{"formula": "Mo1 Nb2 P5 Ta2", "sg": "P-6m2", "case": "P-6m2 configuration, 20% heteroatomic pairs", "xc": "r²SCAN", "ΔEf [eV per atom]": -0.97}
{"formula": "MnFe3Ni3", "sg": "R3m", "xc": "SevenNet-0 (machine-learned potential)", "ΔEf [eV per atom]": -0.04}
{"formula": "Ba1 Cu2 Ni1", "sg": "R3m", "xc": "HSE", "remark": "doubtful: it includes the strain energy of another functional's geometry", "ΔEf [eV per atom]": 0.01}
{"formula": "As2 Pb1 Sb2 Sn1 Zn2", "sg": "P1", "xc": "PET-OMAD-S (machine-learned potential)", "ΔEf [eV per atom]": 0.02}
{"formula": "Cd4 S3 Se4 Sn3", "sg": "R3m", "xc": "vdW-DF-cx", "remark": "doubtful: it includes the strain energy of another functional's geometry", "ΔEf [eV per atom]": -0.58}
{"formula": "Al2 Ge1 O6 Zn1", "sg": "P-6m2", "xc": "r²SCAN", "ΔEf [eV per atom]": -2.20}
{"formula": "Ir1 N1 V3", "sg": "Pm-3m", "xc": "LDA", "ΔEf [eV per atom]": -0.91}
{"formula": "Ga2Al3NAs4", "sg": "R3m", "xc": "SevenNet-l3i5 (machine-learned potential)", "ΔEf [eV per atom]": -0.36}
{"formula": "Ga3 In3 P1 Sb5", "sg": "Pmm2", "xc": "MS-PBEl", "remark": "doubtful: it includes the strain energy of another functional's geometry", "ΔEf [eV per atom]": 0.05}
{"formula": "In3Ga3Sb5As", "sg": "Pm", "xc": "r²SCAN", "ΔEf [eV per atom]": -0.17}
{"formula": "CaZrTeO6", "sg": "P312", "xc": "RPA@r2SCAN", "ΔEf [eV per atom]": -2.52}
{"formula": "Au5 Ta1", "sg": "P4/mmm", "xc": "LAK", "remark": "doubtful: it includes the strain energy of another functional's geometry", "ΔEf [eV per atom]": 0.03}
{"formula": "silver aluminum telluride", "sg": "Amm2", "xc": "HSE", "remark": "doubtful: it includes the strain energy of another functional's geometry", "ΔEf [eV per atom]": -0.38}
{"formula": "Li2 Se2 Si1 Te2 Zn1", "sg": "C2", "xc": "PET-OMAD-S+D3(BJ) (machine-learned potential)", "ΔEf [eV per atom]": -0.60}
{"formula": "Pb1 Sn5 Te6", "sg": "C2/m", "xc": "r²SCAN", "ΔEf [eV per atom]": -0.30}
{"formula": "Br1 Cr1 Te1", "sg": "C2/m", "xc": "r2SCAN+rVV10", "ΔEf [eV per atom]": -0.84}
{"formula": "silver gallium telluride", "sg": "Amm2", "xc": "WC", "remark": "doubtful: it includes the strain energy of another functional's geometry", "ΔEf [eV per atom]": -0.06, "measured": "AgGaTe2 (I-42d): formation enthalpy = -119.6 kJ/mol (298 K, EMF)"}
{"formula": "Ge1 S1 Se1", "sg": "P2/m", "xc": "GGA-PBEsol", "ΔEf [eV per atom]": -0.05}
{"formula": "B2 N1 Sb1", "sg": "P3m1", "xc": "PET-OMat-S (machine-learned potential)", "remark": "doubtful: it includes the strain energy of another functional's geometry", "ΔEf [eV per atom]": 0.78}
{"formula": "Pd6Si", "sg": "P4/mmm", "xc": "r²SCAN", "ΔEf [eV per atom]": -0.36}
{"formula": "Ni7 V1", "sg": "I4/mmm", "xc": "SevenNet-l3i5 (machine-learned potential)", "ΔEf [eV per atom]": -0.13}
{"formula": "Pb3Hg2Zn3S8", "sg": "P3m1", "xc": "HSE", "ΔEf [eV per atom]": -0.48}
{"formula": "Mg1 Pb2 Sn1 Te4", "sg": "R-3m", "xc": "r²SCAN", "ΔEf [eV per atom]": -0.55}
{"formula": "Cs3GaF6", "sg": "I4/mmm", "xc": "SevenNet-l3i5+D3(BJ) (machine-learned potential)", "ΔEf [eV per atom]": -2.84}
{"formula": "C2 In2 Ti1 V3", "sg": "P3m1", "xc": "SevenNet-0 (machine-learned potential)", "ΔEf [eV per atom]": -0.48}
{"formula": "Au1 Co1 Pd2 Sn2", "sg": "P3m1", "xc": "AM05", "ΔEf [eV per atom]": -0.26}
{"formula": "Ir1 Nb1", "sg": "P2/m", "xc": "MACE-MPA-0 (machine-learned potential)", "ΔEf [eV per atom]": -0.50}
{"formula": "Br5 Cl1 Hf1 Rb2", "sg": "I4mm", "xc": "HSE", "ΔEf [eV per atom]": -1.90}
{"formula": "Fe1 Mn2 Pd6", "sg": "Fmmm", "xc": "r²SCAN", "remark": "not the ground state; doubtful: it includes the strain energy of another functional's geometry", "ΔEf [eV per atom]": -0.29}
{"formula": "MgPb4S5", "sg": "R-3m", "xc": "GGA-PBEsol", "ΔEf [eV per atom]": -0.70}
{"formula": "Pd2 Ru1 Si5 Ti1", "sg": "P3m1", "xc": "r2SCAN-L", "remark": "doubtful: it includes the strain energy of another functional's geometry", "ΔEf [eV per atom]": -0.22}
{"formula": "Pd5Co2Sn", "sg": "I4/mmm", "xc": "MS-B86bl", "remark": "doubtful: it includes the strain energy of another functional's geometry", "ΔEf [eV per atom]": -0.23}